Computed values

compound & case & functional & remark & result \\
\hline
amorphous La63Nb37 oxide & - & r2SCAN+rVV10 & a learned potential made the glass & ε_∞ 4.35; static dielectric constant ε_0 23.9 \\
amorphous Cu₀.₅₈Mo₀.₄₂ & - & r2SCAN & a learned potential made the glass; the alloy has partly unmixed; some cells are partly ordered & DC electrical resistivity at 300 K in the Kubo–Greenwood formalism 122 μΩ-cm \\
amorphous ZrSiO4 & Ti on Zr's site & HSE06 & this method failed its lab check; a learned potential made the glass & SD of the (+1/0) level above E_V over sites 0.24 eV; SD of the (0/-1) level above E_V over sites 0.34 eV \\
amorphous O-Al (40 at.% Al, balance O) & Au substituting for Al (Au(Al)), site-averaged & HSE06 & this method missed its lab check; a learned potential made the glass & vertical CTL (0 → -1) vs. VBM 4.44 eV; vertical charge transition level below the CBM, charge 0 to -1 1.03 eV; vertical CTL (-1 → 0) vs. VBM 0.83 eV; vertical charge transition level below the CBM, charge -1 to 0 4.64 eV; vertical CTL (-1 → -2) vs. VBM 4.71 eV; vertical charge transition level below the CBM, charge -1 to -2 0.76 eV \\
amorphous In₀.₈₂Mg₀.₁₈Ox & - & r2SCAN+rVV10 & a learned potential made the glass & specific heat capacity in the harmonic approximation at 500 K 0.453 J/(g K); specific heat capacity in the harmonic approximation at 600 K 0.465 J/(g K) \\
amorphous Zr₀.₅La₀.₃Hf₀.₂O₁.₈₅ & - & r2SCAN+rVV10 & a learned potential made the glass & specific heat capacity in the harmonic approximation at 100 K 0.158 J/(g K); specific heat capacity in the harmonic approximation at 150 K 0.236 J/(g K); specific heat capacity in the harmonic approximation at 200 K 0.295 J/(g K); specific heat capacity in the harmonic approximation at 250 K 0.337 J/(g K); specific heat capacity in the harmonic approximation at 300 K 0.366 J/(g K); specific heat capacity in the harmonic approximation at 400 K 0.403 J/(g K) \\
amorphous Ge₀.₅S₀.₃₄Ga₀.₁₆ & - & r2SCAN+rVV10 & a learned potential made the glass; this method failed its lab check; its conductivities tend to be low & k_AF (T = 300 K) 0.319 W/(m K); thermal diffusivity α at 300 K 0.190 mm²/s \\
amorphous Ta₀.₈Hf₀.₁₃Si₀.₀₇Ox & - & r2SCAN+rVV10 & a learned potential made the glass & Cahill-Pohl minimum thermal conductivity at 300 K 0.76 W/(m K); κ_min (Cahill-Pohl, high-T limit) 0.81 W/(m K); longitudinal acoustic (LA) sound velocity v_LA 4.00 km s⁻¹; transverse sound velocity 2.17 km s⁻¹ \\